{"formula": "ScGeSe3", "sg": "R-3", "xc": "rVV10", "shear modulus (Hill average) [GPa]": 18.30, "Young's modulus (Hill average) [GPa]": 46.24, "elastic constant C11 [GPa]": 91.58, "elastic constant C12 [GPa]": 23.88, "elastic constant C13 [GPa]": 13.62, "elastic constant C33 [GPa]": 37.85}
{"formula": "B2 NiMn", "xc": "vdW-DF-cx", "net moment [μB/atom]": 2.18}